r²SCAN+rVV10 predicts that AgMg(110) in contact with IrO2(100) (remark: this method failed its lab check) has an interface separation energy of 3.43 J/m^2, a min(W_sep, 2γ_metal) of 2.18 J/m^2 and a wetting angle θ of 0 °.
r²SCAN+rVV10 gives the Ni(OH)2 bilayer (remark: this method failed a lab check: normal stiffness) a normal stiffness per unit area of 177.5 GPa/nm.
r2SCAN meta-GGA gives the amorphous Sn0.7Al0.3O1.85/Si heterojunction (remark: a learned potential made the glass; this method failed its lab check) a volumetric mass density of the gate dielectric of 5.359 g/cm3 and an optical dielectric constant of the insulator of 3.628.
r²SCAN+rVV10 gives PdCoO2(01-12) on hexagonal GaN(0001)A (remark: this method failed a lab check: work of separation) a work of separation per unit area of 1.99 J/m^2.
r²SCAN with HSE06 band edges gives a crystalline MoAlN2 gate on amorphous ZrO2, with 4.5 interfacial O atoms per nm² (remark: a learned potential made the glass; doubtful) a Φ_Bp of 3.116 eV.
r²SCAN with HSE06 band edges gives the TiCr2/InAs(100) interface (remark: this method failed its lab check) a Φ_Bn of -0.33 eV and a Φ_Bp of 0.58 eV.
r²SCAN+rVV10 predicts that P-6m2 WN(10-10) on Pna21 ZnCl2(010) (remark: this method failed a lab check: work of separation) has a work of separation per unit area of 0.63 J/m^2.
r²SCAN+rVV10 gives Pm-3m LaSn3(110) on P4132 Ta3Al2C(110) a work of separation per unit area of 2.49 J/m^2, a shortest nearest-neighbour distance across the interface of 2.66 Å and a work function of the film minus that of the substrate of 0.10 eV.
r2SCAN meta-GGA predicts that a crystalline W3Hf gate on amorphous ZrO2, with 2 interfacial O atoms per nm² (remark: a learned potential made the glass) has a workfunction of the detached gate metal of 4.594 eV and a work of adhesion W_ad for rigid separation of 3.555 J/m^2.
r²SCAN+rVV10 predicts that Fm-3m Pt(111) on Pnma GdAlO3(110) (remark: this method failed a lab check: work of separation) has a work of separation per unit area of 1.44 J/m^2.
r²SCAN+rVV10 with HSE06 band edges predicts that Fm-3m NdTe(100) on Cmc21 Si2N2O(110) (remark: this method failed a lab check: a barrier's change between two metals on one substrate; 4f levels left out) has a Φ_Bn of 3.44 eV and a Φ_Bp of 3.21 eV.
r²SCAN+rVV10 gives CaF2(111) on Bi2Se3O10(110) a work of separation per unit area of 0.40 J/m^2, a shortest nearest-neighbour distance across the interface of 2.17 Å and an interface dipole Δ of -0.20 eV.
r²SCAN+rVV10 predicts that cubic SrZrO3(100) on Mg2NF(001) has a work of separation per unit area of 2.53 J/m^2, a shortest nearest-neighbour distance across the interface of 2.05 Å and an interface dipole Δ of 0.06 eV.
a dielectric-dependent hybrid + spin-orbit coupling gives PbZrO3/SrTi0.25Hf0.75O3 on a (001) PrScO3 substrate a VBM of the first layer relative to the second layer of 1.148 eV, a theoretical band gap of the first layer of 3.365 eV and a theoretical band gap of the second layer of 4.871 eV.
r2SCAN meta-GGA predicts that TiN(111)/GaN(10-10) contact with Si_Ga at the interface (0.76×10¹⁴ atoms/cm²) (remark: another sort of site lies lower; the reference site may not be converged; an idealized interface; this method failed its lab check on Si and Ge) has a segregation energy E_seg from the GaN interior of -1.62 eV.
r²SCAN with HSE06 band edges gives the Ni2In3/AlAs(001) interface (remark: this method failed its lab check) a Φ_Bn of 0.98 eV and a Φ_Bp of 1.02 eV.